First-principles data

Compound, Case, Method, Remark, Mean H-O ICOHP (added H bonded to 1 O) [eV], Mean H-O bond order ICOBI (added H bonded to 1 O)
"fluorinated (001) surface of monoclinic ZrO2, with 7.5 bridging F per nm², after adsorbing 1.9 HF per nm²", cell area 1.07 nm², r2SCAN+rVV10, from a provisional projection, -9.30, 0.74
"a-SiO2 with free OH groups (restructured, HF uptake of 0.7 molecules nm⁻²)", cell area 1.45 nm², r2SCAN+rVV10, "a rebuilt layer, which a real surface needn't reach; from a provisional projection; one patch of a glass that a learned potential made", -9.39, 0.77
"HBr-adsorbed rutile TiO2(110) (surface density 2.6 HBr nm⁻², no preadsorbed species)", cell area 1.15 nm², r2SCAN+rVV10, from a provisional projection; sensitive to the slab's thickness, -9.11, 0.74
initially clean monoclinic HfO2(-111) with 5.3 HF per nm² adsorbed, cell area 1.31 nm², r2SCAN+rVV10, "a rebuilt layer, which a real surface needn't reach; from a provisional projection", -9.01, 0.74
initially bare α-Al2O3(0001) slab carrying 2.9 adsorbed HF per nm², cell area 1.37 nm², r2SCAN+rVV10, from a provisional projection, -9.16, 0.77